Simulation summary

Within HSE06, the Cu_i–Mg_Al complex in sapphire (aluminum oxide) (charge +1, spin 1/2, about C1 symmetry, nucleus: O with 4 Al at 1.91 to 2.11 Å and 1 Cu at 1.96 Å, 1.96 Å from the atom with the most spin) is found to have a ¹⁷O isotropic hyperfine coupling constant of -30.6 MHz, an electron–nuclear dipolar coupling constant T for ¹⁷O (A∥ = A_iso + 2T) of -13.1 MHz, an e²qQ/h for ¹⁷O of 2.08 MHz, an EFG asymmetry (V_xx − V_yy)/V_zz of 0.62, an atomic spin population (Voronoi partitioning) of 0.067 electrons and a s-projected spin magnetization within the atom's PAW sphere of 0.004 electrons. The Si_Hf–C_O complex in ferroelectric orthorhombic hafnia (charge -1, spin 1/2, on the O site with 4 Hf at a mean 2.18 Å, about C1 symmetry, nucleus: O with 3 Hf at 2.03 to 2.10 Å, 2.48 Å from the atom with the most spin) was studied in r2SCAN on HSE06 geometries (remark: this charge is never the stable one; the electron may be partly the host's own; in a test radical the isotropic part was over 25% off the all-electron value), where its ¹⁷O isotropic hyperfine coupling constant equals -45.3 MHz and its electron–nuclear dipolar coupling constant T for ¹⁷O (A∥ = A_iso + 2T) equals -10.3 MHz.